Computed values

According to r²SCAN with HSE06 band edges, a fluorine-on-oxygen antisite defect in Ba2F4O3W (space group Cc) (under growth conditions most conducive to the defect, on the 4a site at (0.06, 0.41, 0.18)) has a formation energy (charge 0, Fermi level at VBM) of 0.31 eV.

According to r²SCAN with HSE06 band edges, niobium incorporated on the tungsten sublattice in O8V2W (space group Cm) (optimal growth conditions for forming the defect) has a formation energy (charge -1, Fermi level at VBM) of 2.74 eV.

At the r²SCAN with HSE06 band edges level, silicon incorporated on the zirconium sublattice in zirconium(IV) oxide (space group Pca2_1) (optimal growth conditions for forming the defect) (remark: further charges may be stable) shows a formation energy (charge +4, Fermi level at VBM) of -1.01 eV, a formation energy (charge +3, Fermi level at VBM) of -0.28 eV, a formation energy (charge +2, Fermi level at VBM) of 0.49 eV and a formation energy (charge +1, Fermi level at VBM) of 1.67 eV.

At the r²SCAN with HSE06 band edges level, a substitutional boron impurity in open-framework elemental silicon (Si24) (Wyckoff position 8f (0, 0.03, 0.09), at the chemical potential limit most favorable to the defect) shows a formation energy (charge 0, Fermi level at VBM) of 1.34 eV and a formation energy (charge -1, Fermi level at VBM) of 1.38 eV.

According to r²SCAN with HSE06 band edges, the potassium self-interstitial in β-salt of tartar (optimal growth conditions for forming the defect) (remark: further charges may be stable) has a formation energy (charge +1, Fermi level at VBM) of -2.13 eV.

At the r²SCAN with HSE06 band edges level, chlorine incorporated on the fluorine sublattice in lithium tetrafluoroaurate (space group C2/c) (Wyckoff position 8f (0.13, 0.34, 0.18), at the chemical potential limit most favorable to the defect) shows a formation energy (charge +1, Fermi level at VBM) of -0.14 eV.

According to r²SCAN with HSE06 band edges, a zinc-on-barium antisite defect in BaO8P2Zn2 (space group P2_1/c) (optimal growth conditions for forming the defect) has a formation energy (charge +1, Fermi level at VBM) of 0.00 eV.

At the r²SCAN with HSE06 band edges level, an yttrium-on-tungsten antisite defect in N3WY (space group P2_1/m) (chemical potential limit: equilibrium with host decomposition phases) shows a formation energy (charge -2, Fermi level at VBM) of 7.84 eV and a formation energy (charge -3, Fermi level at VBM) of 9.07 eV.